Calculated properties

ScAl6BN8 [P3m1]; HSE06; volume 10.3 Å³/atom
calcium bromide [#62]; PBEsol; bulk modulus 12 GPa
In2PAs [Pm], +1% biaxial strain in the (100) plane; PET-OMAD-S (machine-learned potential); volume 27.1 Å³/atom
CsCuF6 [#148], +1% biaxial strain parallel to (10-10); HSE06; lattice constant c 8.049 Å; density 3.541 g/cm³; mean distance to the nearest neighbour 1.929 Å; shortest distance from F to its first shell of neighbours 1.752 Å; longest distance from F to its first shell of neighbours 1.752 Å; strain normal to the (10-10) plane -0.600 %